AcV3(BO3)4 (R3); r2SCAN+U shifted to the HSE06 gap; onset of direct absorption at 1 per μm: 3.11 eV; calculated onset above band gap: 0.09 eV; onset of direct absorption at 10 per μm: 3.49 eV; direct absorption at 589 nm: 0.00 per μm; efficiency of an ideal solar cell 0.5 μm thick by direct absorption: 2.9 %
Sr3MgPtO6 (R-3c); r2SCAN shifted to the HSE06 gap; onset of direct absorption at 1 per μm: 4.64 eV; calculated onset above band gap: 0.15 eV; onset of direct absorption at 10 per μm: 4.90 eV; direct absorption at 589 nm: 0.00 per μm; efficiency of an ideal solar cell 0.5 μm thick by direct absorption: 0.0 %
Li3Tl3MgBr8 (R-3m); r2SCAN+rVV10 shifted to the HSE06 gap; onset of direct absorption at 1 per μm: 4.01 eV; calculated onset above band gap: 1.35 eV; onset of direct absorption at 10 per μm: 4.24 eV; direct absorption at 589 nm: 0.00 per μm; efficiency of an ideal solar cell 0.5 μm thick by direct absorption: 0.1 %
Li4MnSnW2O12 (P1); r2SCAN+U shifted to the HSE06 gap; onset of direct absorption at 1 per μm: 3.02 eV; calculated onset above band gap: 0.22 eV; onset of direct absorption at 10 per μm: 3.42 eV; direct absorption at 589 nm: 0.00 per μm; efficiency of an ideal solar cell 0.5 μm thick by direct absorption: 5.5 %
Sr(N3)Cl (P2_1/m); r2SCAN shifted to the HSE06 gap; onset of direct absorption at 1 per μm: 5.79 eV; calculated onset above band gap: 0.20 eV; onset of direct absorption at 10 per μm: 6.02 eV; direct absorption at 589 nm: 0.00 per μm; efficiency of an ideal solar cell 0.5 μm thick by direct absorption: 0.0 %
Rb2KMn3Br9 (R-3m); r2SCAN+U+rVV10 shifted to the HSE06 gap; onset of direct absorption at 1 per μm: 4.65 eV; calculated onset above band gap: 0.10 eV; onset of direct absorption at 10 per μm: 5.02 eV; direct absorption at 589 nm: 0.00 per μm; efficiency of an ideal solar cell 0.5 μm thick by direct absorption: 0.0 %
Cs2CdBr4 (cesium tetrabromocadmate) (P2_1/c); r2SCAN+rVV10 shifted to the HSE06 gap; onset of direct absorption at 1 per μm: 4.67 eV; calculated onset above band gap: 0.06 eV; onset of direct absorption at 10 per μm: 5.26 eV; direct absorption at 589 nm: 0.00 per μm; efficiency of an ideal solar cell 0.5 μm thick by direct absorption: 0.0 %
orthoenstatite magnesium metasilicate; r2SCAN shifted to the HSE06 gap; onset of direct absorption at 1 per μm: 7.19 eV; calculated onset above band gap: 0.42 eV; onset of direct absorption at 10 per μm: 8.21 eV; direct absorption at 589 nm: 0.00 per μm; efficiency of an ideal solar cell 0.5 μm thick by direct absorption: 0.0 %
Ca2B5O9Cl·H2O (Cc); r2SCAN shifted to the HSE06 gap; onset of direct absorption at 1 per μm: 7.92 eV; calculated onset above band gap: 0.71 eV; onset of direct absorption at 10 per μm: 8.49 eV; direct absorption at 589 nm: 0.00 per μm; efficiency of an ideal solar cell 0.5 μm thick by direct absorption: 0.0 %
C30H30Gd2N2O16 (P-1); r2SCAN+rVV10 shifted to the HSE06 gap; onset of direct absorption at 1 per μm: 4.45 eV; calculated onset above band gap: 0.03 eV; onset of direct absorption at 10 per μm: 4.81 eV; direct absorption at 589 nm: 0.00 per μm; efficiency of an ideal solar cell 0.5 μm thick by direct absorption: 0.0 %
C14H10Br2HgN4S2 (C2/c); r2SCAN+rVV10 shifted to the HSE06 gap; onset of direct absorption at 1 per μm: 3.85 eV; calculated onset above band gap: 0.07 eV; onset of direct absorption at 10 per μm: 4.18 eV; direct absorption at 589 nm: 0.00 per μm; efficiency of an ideal solar cell 0.5 μm thick by direct absorption: 0.2 %
Cs2CaZnF6 (P-3m1); r2SCAN shifted to the HSE06 gap; onset of direct absorption at 1 per μm: 8.39 eV; calculated onset above band gap: 1.01 eV; onset of direct absorption at 10 per μm: 9.10 eV; direct absorption at 589 nm: 0.00 per μm; efficiency of an ideal solar cell 0.5 μm thick by direct absorption: 0.0 %
Zn2TiO4 (zinc orthotitanate) (C2); r2SCAN shifted to the HSE06 gap; onset of direct absorption at 1 per μm: 4.27 eV; calculated onset above band gap: 0.30 eV; onset of direct absorption at 10 per μm: 4.64 eV; direct absorption at 589 nm: 0.00 per μm; efficiency of an ideal solar cell 0.5 μm thick by direct absorption: 0.0 %
Mg3Fe4V6O24 (P-1); r2SCAN+U shifted to the HSE06 gap; onset of direct absorption at 1 per μm: 3.71 eV; calculated onset above band gap: 0.02 eV; onset of direct absorption at 10 per μm: 3.95 eV; direct absorption at 589 nm: 0.00 per μm; efficiency of an ideal solar cell 0.5 μm thick by direct absorption: 0.5 %
Rb2NaSc3F12 (R-3m); r2SCAN shifted to the HSE06 gap; onset of direct absorption at 1 per μm: 8.53 eV; calculated onset above band gap: 0.19 eV; onset of direct absorption at 10 per μm: 8.76 eV; direct absorption at 589 nm: 0.00 per μm; efficiency of an ideal solar cell 0.5 μm thick by direct absorption: 0.0 %
Cs3Pr2PmSe6 (C2/m); r2SCAN+rVV10 shifted to the HSE06 gap (remark: 4f levels left out); onset of direct absorption at 1 per μm: 3.08 eV; calculated onset above band gap: 0.51 eV; onset of direct absorption at 10 per μm: 3.21 eV; direct absorption at 589 nm: 0.00 per μm; efficiency of an ideal solar cell 0.5 μm thick by direct absorption: 3.0 %